Computed values

| compound | system | method | remark | relative reduction in κ<sub>ph</sub> (300 K) [%] | defect contribution to the thermal resistivity at 300 K [m K/kW] |
|---|---|---|---|---|---|
| 4H-CSi | Ba atom occupying a Si lattice site (BaSi), 4H polytype, quasi-cubic (k) Si site, charge -2, no free-carrier scattering, 1e20 defects/cm³, averaged over directions | PBEsol (partly with r²SCAN force constants) + T-matrix and Boltzmann transport | the same calculation in r2SCAN missed its lab check on dopants that give free carriers; the defect's scattering is probably a little low; from a small supercell, whose images affect the defect strongly | 72 | 6.1 |